Mg2SnTe3 (space group Immm) / MACE-MPA-0+D3(BJ) (machine-learned potential) / average volume per atom: 27.3 A^3/atom
Sc3In2N5 (space group I4/mmm), (001) biaxial strain, ε = -1% / GGA-PBEsol (remark: without LO-TO splitting) / highest optical phonon frequency at Γ: 612 cm-1
BaMnPAs (space group I4/mmm) / SevenNet-0 (machine-learned potential) / lowest ω_opt(Γ) (< 0 if imaginary): -168.9 cm-1
Fe2CoCu (space group P2/m), +3.6% (001) biaxial strain, out-of-plane dimension fixed / LDA / mean density of states in a window of roughly ±0.2 eV centred on EF: 0.911 states/eV per atom / average vF: 2.899 10⁵ m/s / degree of spin polarisation around EF: -61.30 % / maximum site-projected spin moment: 2.652 μ_B / strain energy Es: 39.16 meV per atom / average of the two in-plane principal stresses (tension taken as positive): 14.63 GPa
SrPbSn2O6 (space group I-42m) / GGA-PBEsol / density: 7.805 g/cm^3 / average nearest-neighbor distance ⟨dNN⟩: 2.168 Å / lattice parameter a: 5.681 Å / unit-cell edge length c: 8.283 Å / average Sn-site bond length (6 nearest neighbors): 2.062 Å
ZnGeCSe (space group I212121), under 5 GPa / GGA-PBEsol / longest Ge–neighbour distance in the first coordination sphere: 1.927 Å / volumetric change: -4.327 %
ScBi2FeO6 (space group R3), -0.75% uniaxial strain along [0001] / GGA-PBE (remark: not the ground state) / theoretical bandgap: 1.11 eV
Pb5Zr3Sn2O15 (space group R3m) / GGA-PBEsol / me*: 0.63 m0
MgTiN2 (space group P63/mmc) / GGA-PBEsol (remark: doubtful) / mean density of states in a window of roughly ±0.2 eV centred on EF: 0.103 states/eV per atom
Al3P2As (space group P3m1), (0001) biaxial strain, ε = -2.4% / GGA-PBEsol / strain energy Es: 14.23 meV per atom / average of the two in-plane principal stresses (tension taken as positive): -4.542 GPa
Zr2CS MAX phase (space group P63/mmc), at 7.5 GPa / GGA-PBEsol / mean density of states in a window of roughly ±0.2 eV centred on EF: 0.185 states/eV per atom
Bi2S3, two-dimensional crystal, isotropic in-plane strain of +2% / GGA-PBEsol / direction-averaged hole mass mh (harmonic mean): 1.013 m0 / strain energy Es: 6.128 meV per atom / mean in-plane 2D stress (positive = tensile): 1.771 N/m
NaBaTiBiO6 (space group F-43m), in the unit cell of NaBaZrBiO6 / HSE03 / theoretical Eg (direct): 1.301 eV
HfNbN2 (space group P-6m2), in the unit cell of HfMoN2 / GGA-PBE / mean density of states in a window of roughly ±0.2 eV centred on EF: 0.314 states/eV per atom / average vF: 4.737 10⁵ m/s
TiRu2Al (space group P4/mmm) / r2SCAN+D3(BJ) / mean density of states in a window of roughly ±0.2 eV centred on EF: 0.577 states/eV per atom / average vF: 4.076 10⁵ m/s
CdS, two-dimensional crystal / r²SCAN / CBM depth below vacuum: 4.22 eV
FeCo2Pt (space group P2/m) / EAM (force field) / lowest ω_opt(Γ) (< 0 if imaginary): 83.29 cm-1
ScBP2 (space group P3m1) / LDA (remark: without LO-TO splitting) / highest optical phonon frequency at Γ: 735 cm-1
LiCrS2 (space group C2/m) / GGA-PBEsol / lattice parameter a: 5.818 Å / length of lattice vector b: 3.442 Å / unit-cell edge length c: 5.958 Å / density: 3.425 g/cm^3 / average nearest-neighbor distance ⟨dNN⟩: 2.418 Å / β (conventional cell): 90.45 ° [experimental value: LiCrS2 (ordered NiAs type, P-3m1): density 3.26 g/cm³ (X-ray density, X-ray diffraction)]
Nb3TiS8 (space group C2/m) / GGA-PBE / density: 3.972 g/cm^3 / average nearest-neighbor distance ⟨dNN⟩: 2.411 Å / lattice parameter a: 12.02 Å / length of lattice vector b: 6.718 Å / unit-cell edge length c: 6.037 Å / β (conventional cell): 90.43 °
CsRbPtI6 (space group F-43m) / GGA-PBE / theoretical Eg (direct): 0.572 eV
Ni4SiGe3 (space group Pm), +1.6% biaxial strain in the (010) plane / GGA-PBE / lattice parameter a: 5.440 Å / length of lattice vector b: 3.367 Å / unit-cell edge length c: 5.893 Å / density: 7.396 g/cm^3 / average nearest-neighbor distance ⟨dNN⟩: 2.348 Å / shortest Si–X distance (X in the first shell): 2.289 Å
Mn2HgTe3 (space group Imm2) / PET-OMat-S (machine-learned potential) (remark: not the ground state) / B0: 35 GPa
KNaNiF4 (space group P4/mmm) / PBE+U / magnetic moment per atom: 0.00 μB per atom
ThRu2Ge2 (space group I4/mmm) / PET-OMat-S (machine-learned potential) (remark: without LO-TO splitting) / highest optical phonon frequency at Γ: 279 cm-1
BaPbZr2O6 (space group P4/mmm) / r²SCAN / elastic constant C33: 324.1 GPa / elastic constant C44: 75.83 GPa / Poisson's ratio from the Hill-averaged bulk and shear moduli: 0.270 / polycrystalline longitudinal sound velocity: 6.389 km s⁻¹ / transverse acoustic velocity vT in polycrystalline form: 3.585 km s⁻¹ / elastic-constant Debye temperature TD: 485.4 K
NbNiAl2 (space group I4/mmm) / GGA-PBEsol / mean density of states in a window of roughly ±0.2 eV centred on EF: 0.826 states/eV per atom / average vF: 2.804 10⁵ m/s
V2Ti2CN (space group Pm) / GGA-PBE / density: 5.285 g/cm^3 / average nearest-neighbor distance ⟨dNN⟩: 2.030 Å / lattice parameter a: 4.746 Å / length of lattice vector b: 2.974 Å / unit-cell edge length c: 4.978 Å / β (conventional cell): 90.22 °
PbTiSb2 (space group R3m), uniaxial strain ε = -3.6% along [0001] / vdW-DF-cx / strain energy Es: 1.289 meV per atom / σ_uniaxial (tensile > 0): -0.290 GPa
HfMoO5 (space group Pmn21), uniaxial strain ε = +1.2% along [010] / HSE06@PBE / theoretical Eg (direct): 2.406 eV
NaBiSn2O6 (space group P4mm), under 4.5 GPa / r²SCAN / me*: 0.31 m0
Li2Ca4ZnCd (space group R-3m) / PET-MAD-S 1.6 (machine-learned potential) (remark: without LO-TO splitting) / highest optical phonon frequency at Γ: 269 cm-1